First-principles data

TM run on C4H16Cl4FeN2 (space group P21/c), at 2 GPa finished: largest on-site spin moment = 3.428 μB
MS1 run on Ba₂MnB₂O₆ (space group #12), ferromagnetic finished: largest on-site spin moment = 4.575 μB